rev-vdW-DF2 gives OOH adsorbed on Ir(111) precovered with 9.7 O per nm² (1.03 nm² cell) (remark: this method missed its lab check on clean surfaces; the layer rearranges into a higher form than its reference, and a lower one may exist; the search may have missed a lower arrangement of the layer) a formation energy referenced to gas-phase H$_{2}$O and H$_{2}$ of 3.66 eV.